Calculated properties

| Formula | Symmetry | Functional | Remark | Magnetic moment [μ_B/atom] |
|---|---|---|---|---|
| B2BaS4 | Cc | r²SCAN+rVV10 | - | 0.00 |
| telluronevskite (Bi3Se2Te) | - | r²SCAN+D4 | - | 0.00 |
| Ta3AlN | Cmcm | r2SCAN | - | 0.00 |
| CdRbS3Y | Cmcm | r²SCAN+rVV10 | - | 0.00 |
| F30MoO6Te6 | P-1 | r²SCAN+D4 | - | 0.00 |
| Fe7Ni | Im-3m | r2SCAN | - | 2.46 |
| As2SeTe2 | C2/m | r²SCAN+D4 | - | 0.00 |
| NaLi2MnO4 | Pmn21 | r²SCAN+U | - | 0.25 |
| Cu5S4 | R3m | r²SCAN+rVV10 | - | 0.00 |
| Pt3V2 | Immm | r2SCAN | - | 0.00 |
| GeS3Sc4 | C2/m | r²SCAN+rVV10 | - | 0.00 |
| Br6Sn2Sr | C2/m | rev-vdW-DF2 | - | 0.00 |
| AuCaMg2 | Cmcm | r2SCAN | - | 0.00 |
| Co8Ge8RuTe7 | P1 | r2SCAN | - | 0.00 |
| F6GaKZn | P312 | r2SCAN | - | 0.00 |
| CoRh2Se4 | C2/m | r2SCAN | - | 0.00 |
| Ba3(PSe4)(PO4) | P-1 | r2SCAN | - | 0.00 |
| BiGa2P | I-42d | r2SCAN | - | 0.00 |
| AuGe4K3 | Pmmn | r²SCAN+rVV10 | - | 0.00 |
| TaRe2B | Cmcm | r2SCAN | - | 0.00 |
| GeHfV | I4/mmm | r2SCAN | - | 0.00 |
| antifluorite magnesium plumbide | - | r2SCAN | - | 0.00 |
| Li2Pd | P6/mmm | r2SCAN | - | 0.00 |
| As24Sb7Te48V | Cm | r²SCAN+rVV10 | the magnetic order is undecided | 0.03 |